Q: What does GGA-PBEsol give for Sc5AuS8 in F-43m?
A: The lowest ω_opt(Γ) (< 0 if imaginary) is 60.99 cm-1 and the ne − no is 0.000.

Experimentally, Au (Fm-3m) has a plasma energy of 9.06 eV (Drude fit to measured dielectric function).
Q: What does r²SCAN give for gold (Au) in Fm-3m?
A: The D(E) averaged from about 0.4 eV below to about 0.4 eV above EF is 0.270 states/eV per atom, the isotropically averaged Drude plasma energy is 9.140 eV and the orientationally averaged ρλ figure of merit is 8.512 10⁻¹⁶ Ω m².